Computed values

At the PBEsol+SOC level, the (10-10) surface of CeCuAl in P-62m (5.9 Å film) shows a DOS near E_F (about ±0.2 eV) of 3.118 states/eV per atom, a largest atomic spin magnetic moment of 0.873 μB and a highest atom-resolved orbital moment m_L in absolute value of 0.928 μB. At the HSE06 level, Zn2Si2PSbAs2 in C2 shows a theoretical bandgap of 1.5 eV.